{"formula": "α-cristobalite SiO2(101) with 4.9 OCH3 per nm²", "case": "surface O atom (bonded to Si, and to In of the adsorbate; 1.2 Å below the adsorbate-free surface's top heavy atom) beside reacted InMe3 (split into C2H6In (on O) and C2H6 (with CH3 from the slab, with no bond to the surface)), coverage 0.61 per nm²", "xc": "PBEsol ΔSCF on r2SCAN+rVV10 geometries", "remark": "its lab check passed, but had no case like this; other products may be lower", "O 1s core ionization energy (relative to the vacuum level of the surface with no adsorbate, calibrated using one experimental peak) [eV]": 535.10, "ΔBE(O 1s) vs. the substrate peak [eV]": -1.76}
{"formula": "wurtzite aluminium nitride", "case": "complex of a Mg substitutional on Al and a S substitutional on N, charge +1, spin 1/2, about Cs symmetry, nucleus: Al with 4 N at 1.86 to 1.96 Å, 1.96 Å from the atom with the most spin", "xc": "HSE06", "remark": "the isotropic part lacks core polarization", "principal ²⁷Al hyperfine coupling of smallest magnitude [MHz]": -20.8, "principal ²⁷Al hyperfine coupling of second-largest magnitude [MHz]": -28.5, "principal ²⁷Al hyperfine coupling of largest magnitude [MHz]": -28.7}
{"formula": "amorphous SiBCN with 8% H (modelled as Si28B24N54C8H10)", "case": "reaction Si-N + HBr → Si-Br + H-N of one molecule with one Si-N bond, at one 1.67 Å bond picked as typical, with the attacked Si bonded to 3 N and 1 C, and the leaving N to 3 Si at angles of 124° and 140° to the bond", "xc": "rev-vdW-DF2 on r2SCAN+rVV10 geometries", "remark": "the same calculation in r2SCAN+rVV10 missed its lab check on reaction energies; the glass is a bond-switching model; other bonds change too; this glass's gap and easiest reactions may be those of defects; the attacked bond doesn't fully break", "product-state energy with the free molecule plus empty glass as the zero of energy (negative = more stable) [eV]": 4.63}
{"formula": "bond scission of adsorbed NH2N that gives NH2* and N* on iridium (100)", "xc": "r2SCAN+rVV10//rev-vdW-DF2", "remark": "not checked against measurements", "surface reaction energy ΔE, each adsorbate in its own cell [eV]": -1.31}
{"formula": "Si0.5Ge0.5(100)-(2×1):F (one F per dimer atom)", "case": "etch step (*GeF)(*Si)2SiF + HF(g) → (*Si)2SiF2 + *GeHF (HF breaking the Si-Ge dimer bond), initial d(Si–F) = 1.60 Å, d(Si–Si) = 2.35 and 2.36 Å, d(Si–Ge) = 2.47 Å at the reacting Si, 2.47 Å bond cleaved, 1.22 nm² supercell", "xc": "transition-state theory on HSE06-D3(BJ)//r2SCAN+rVV10", "remark": "r2SCAN+rVV10 missed its lab check on barriers; one random arrangement of the alloy", "log10 of the rate constant in s⁻¹ for reaction from the adsorbed state at 25 °C": -11.1, "log10 of the rate constant in s⁻¹ for reaction from the adsorbed state at 250 °C": -0.9, "log10 of the rate constant in s⁻¹ for reaction from the adsorbed state at 600 °C": 4.6}
{"formula": "the reaction AlH(CH3)2F* → AlH(CH3)2* + F* on Al/Ru-terminated RuAl(110)", "xc": "harmonic transition-state theory on optB88-vdW//rev-vdW-DF2", "remark": "the same calculation in rev-vdW-DF2 missed its lab check on barriers; the barrier may be too low, as DFT didn't follow the whole path", "decadic logarithm of the forward rate coefficient in s⁻¹ at 200 °C": 5.1, "decadic logarithm of the forward rate coefficient in s⁻¹ at 300 °C": 6.5, "decadic logarithm of the forward rate coefficient in s⁻¹ at 400 °C": 7.5, "common logarithm of the rate constant of the back reaction in s⁻¹ per site, at 300 °C and unit coverages": 5.8}
{"formula": "amorphous In-Ga-Zn oxide (In:Ga:Zn = 1:1:2)", "case": "O atom (bonded to 1 In, 1 Ga and 1 Zn at 1.82 to 2.12 Å), defect-free, quenched sample 7", "xc": "LAK on r2SCAN geometries", "remark": "such values missed their lab check; a learned potential made the glass", "¹⁷O quadrupole coupling constant (C_Q) [MHz]": 4.91}
{"formula": "hafnium(IV) oxide", "sg": "Pca2_1, no. 29", "case": "Ti substitutional on Hf, charge -1, spin 1/2, about C1 symmetry, nucleus: Hf with 7 O at 2.05 to 2.29 Å, 3.37 Å from the atom with the most spin", "xc": "DD-PBE0 on HSE06 geometries", "remark": "hardly checked against measurements for such a metal; the electron may be partly the host's own; the isotropic part lacks core polarization", "Hf-177 isotropic HFCC [MHz]": 7.41, "¹⁷⁷Hf anisotropic hyperfine parameter b (A∥ = a + 2b) [MHz]": -0.21}